Computed values

## CdMg2S4Zn [I-42m]
r²SCAN results
NLO coefficient d_powder: 4.45 pm/V
d_max for E(2ω) ∥ E(ω): 6.07 pm/V
nonlinear optical Miller delta δ_M: 0.100 pm/V

## Ag2CdS2Se2Si [Fmm2]
r²SCAN results
NLO coefficient d_powder: 11.5 pm/V
d_max for E(2ω) ∥ E(ω): 19.9 pm/V
nonlinear optical Miller delta δ_M: 0.070 pm/V

## S4SnZn2 [I-42m]
r²SCAN results
NLO coefficient d_powder: 19.3 pm/V
d_max for E(2ω) ∥ E(ω): 26.4 pm/V
nonlinear optical Miller delta δ_M: 0.191 pm/V

## O14P2Pb3WZn3 [P321]
r²SCAN results
NLO coefficient d_powder: 2.13 pm/V
d_max for E(2ω) ∥ E(ω): 3.08 pm/V
nonlinear optical Miller delta δ_M: 0.077 pm/V